Calculated properties

## half-Heusler TiIrAs, at 600 kelvin
r²SCAN results
frequency below which heat is carried (50%): 73 cm-1
frequency below which heat is carried (90%): 139 cm-1

## Ba2YCu5S6 (space group C2/m), at 300 K
r²SCAN results
frequency below which heat is carried (50%): 38 cm-1
frequency below which heat is carried (90%): 101 cm-1

## WOF3 (space group #19), at 300 kelvin
r2SCAN+U results
frequency below which heat is carried (50%): 39 cm-1
frequency below which heat is carried (90%): 312 cm-1

## CuIn2AsS2 (space group #119), at 300 kelvin
r²SCAN results
frequency below which heat is carried (50%): 32 cm-1
frequency below which heat is carried (90%): 65 cm-1

## BaB2Se4 (space group #9), at 300 kelvin
r2SCAN+rVV10 results
frequency below which heat is carried (50%): 30 cm-1
frequency below which heat is carried (90%): 199 cm-1

## MgSi23 (space group #223), at 300 kelvin
r²SCAN results
frequency below which heat is carried (50%): 99 cm-1
frequency below which heat is carried (90%): 237 cm-1

## SrMn6O11 (space group Cmc21), at 300 K
r2SCAN+U results
frequency below which heat is carried (50%): 71 cm-1
frequency below which heat is carried (90%): 252 cm-1

## LaScTeO6 (space group #163), at 300 kelvin
r²SCAN results
frequency below which heat is carried (50%): 63 cm-1
frequency below which heat is carried (90%): 238 cm-1

## Ba2LaF6 (space group #71), at 300 kelvin
r²SCAN results
frequency below which heat is carried (50%): 42 cm-1
frequency below which heat is carried (90%): 109 cm-1

## alpha-Co2P2O7, at 300 kelvin
r2SCAN+U results
frequency below which heat is carried (50%): 59 cm-1
frequency below which heat is carried (90%): 173 cm-1

## K2SmP2S7 (space group #5), at 300 kelvin
r2SCAN+rVV10 results
frequency below which heat is carried (50%): 24 cm-1
frequency below which heat is carried (90%): 79 cm-1

## BaSe3 (space group #113), at 300 kelvin
r2SCAN+rVV10 results
frequency below which heat is carried (50%): 37 cm-1
frequency below which heat is carried (90%): 84 cm-1

## ZnNbO3F (space group #12), at 600 kelvin
r²SCAN results
frequency below which heat is carried (50%): 66 cm-1
frequency below which heat is carried (90%): 452 cm-1

## MnRhTiSe4 (space group #8), at 300 kelvin
r²SCAN results
frequency below which heat is carried (50%): 48 cm-1
frequency below which heat is carried (90%): 113 cm-1

## Ba3CoSb2O9 (space group P63/mmc), at 300 K
r2SCAN+U results
frequency below which heat is carried (50%): 68 cm-1
frequency below which heat is carried (90%): 336 cm-1

## PbZrS3 (space group #62), at 300 kelvin
r²SCAN results
frequency below which heat is carried (50%): 44 cm-1
frequency below which heat is carried (90%): 129 cm-1